| Compound | Space group | System | Method | Remark | Result |
|---|---|---|---|---|---|
| fcc Ca | Fm-3m, no. 225 | at a pressure of 3 GPa | r2SCAN+D3(BJ) | doubtful: the average over energy may be far from the value at the Fermi level itself, and can even change the other way | N(E) within ~0.2 eV of E<sub>F</sub> 1.144 states/eV per atom |
| C49 TiSi<sub>2</sub> | - | - | LDA | - | N(E) within ~0.2 eV of E<sub>F</sub> 0.258 states/eV per atom |
| ScAu<sub>2</sub>Al | Fm-3m, no. 225 | - | PBEsol | - | N(E) within ~0.2 eV of E<sub>F</sub> 0.446 states/eV per atom; mean Fermi velocity ⟨v<sub>F</sub>⟩ 7.033 10⁵ m/s; polycrystalline shear modulus in the Voigt-Reuss-Hill approximation 25.73 GPa; Hill-averaged Young's modulus 72.47 GPa; c<sub>11</sub> 151.5 GPa; c<sub>12</sub> 122.0 GPa |
| Hf<sub>2</sub>Pd | I4/mmm, no. 139 | +1% biaxial strain in (001), no Poisson relaxation | r2SCAN | - | N(E) within ~0.2 eV of E<sub>F</sub> 0.597 states/eV per atom; mean Fermi velocity ⟨v<sub>F</sub>⟩ 4.894 10⁵ m/s; intraband plasma frequency ω<sub>p</sub> (isotropic average) 4.702 eV; basal-plane Drude plasma energy ħω_p 4.790 eV; intraband plasma frequency ω<sub>p</sub> (E ∥ c) 4.523 eV; mean ρ<sub>0</sub> × λ over crystal directions 12.31 10⁻¹⁶ Ω m² |
| AlB2-type ZrB<sub>2</sub> | - | ε_[11-20] = -0.8%, uniaxial | PBE | - | N(E) within ~0.2 eV of E<sub>F</sub> 0.096 states/eV per atom; energy relative to the unstrained structure 1.165 meV/atom; longitudinal stress in uniaxial tension (+) or compression (−) -4.364 GPa |
| Ti<sub>2</sub>InC MAX phase | - | at a pressure of 7.5 GPa | PBEsol | - | N(E) within ~0.2 eV of E<sub>F</sub> 0.298 states/eV per atom |
| RuIr | P-3m1 | - | LDA (VWN) | - | N(E) within ~0.2 eV of E<sub>F</sub> 0.847 states/eV per atom; mean Fermi velocity ⟨v<sub>F</sub>⟩ 5.415 10⁵ m/s |
| ZrMoC | I41md | - | revPBE | - | N(E) within ~0.2 eV of E<sub>F</sub> 0.573 states/eV per atom |
| TaWSi4 | P4/mmm | - | PBE | - | N(E) within ~0.2 eV of E<sub>F</sub> 0.217 states/eV per atom |
| B2 VRu | Pm-3m | - | PBE | - | N(E) within ~0.2 eV of E<sub>F</sub> 1.640 states/eV per atom; mean Fermi velocity ⟨v<sub>F</sub>⟩ 2.948 10⁵ m/s |
| TaWN | P3m1, no. 156 | - | r2SCAN | - | N(E) within ~0.2 eV of E<sub>F</sub> 0.573 states/eV per atom; mean Fermi velocity ⟨v<sub>F</sub>⟩ 6.297 10⁵ m/s; polycrystalline shear modulus in the Voigt-Reuss-Hill approximation 76.24 GPa; Hill-averaged Young's modulus 211.8 GPa; c<sub>11</sub> 431.4 GPa; c<sub>12</sub> 207.6 GPa |
| beta1-Cu<sub>3</sub>Al | - | at a pressure of 20 GPa | PBEsol | - | N(E) within ~0.2 eV of E<sub>F</sub> 0.251 states/eV per atom; mean Fermi velocity ⟨v<sub>F</sub>⟩ 11.96 10⁵ m/s; intraband plasma frequency ω<sub>p</sub> (isotropic average) 9.495 eV; mean ρ<sub>0</sub> × λ over crystal directions 6.667 10⁻¹⁶ Ω m² |
| A15 V3Ir | Pm-3n | - | LDA (VWN) | - | N(E) within ~0.2 eV of E<sub>F</sub> 0.693 states/eV per atom |
| YRh2Ge2 | I4/mmm | - | r2SCAN+rVV10 | - | N(E) within ~0.2 eV of E<sub>F</sub> 0.440 states/eV per atom |
| CsCl-type CaPd | Pm-3m | - | PBEsol | doubtful: the k-mesh, or the interpolation on it, may be too coarse | N(E) within ~0.2 eV of E<sub>F</sub> 0.391 states/eV per atom; mean Fermi velocity ⟨v<sub>F</sub>⟩ 6.344 10⁵ m/s |
| LaAlGe | P4/nmm | - | LAK | - | N(E) within ~0.2 eV of E<sub>F</sub> 0.534 states/eV per atom |